Computed values

Within r2SCAN, of the electrons alone, at long wavelengths, NdTiO2N in P212121 is found to have a refraction index of 2.671 and a Δn of 0.318.
trigonal Ag3Ir(CN)6 in P-31m was studied in r2SCAN, of the electrons alone, at long wavelengths, where its refraction index equals 1.798 and its Δn equals 0.170.
In experiments on Ca3Si2O7 (P21/c), the refractive index is 1.644 (rankinite, at 589 nm, biaxial crystal) and the size of the birefringence is 0.009 (rankinite, single crystal, at 589 nm). rankinite (Ca3Si2O7) was studied in r2SCAN, of the electrons alone, at long wavelengths, where its refraction index equals 1.674 and its Δn equals 0.008.
orthorhombic Na2Te4O11 in Imm2 was studied in r2SCAN, of the electrons alone, at long wavelengths, where its refraction index equals 2.039 and its Δn equals 0.052.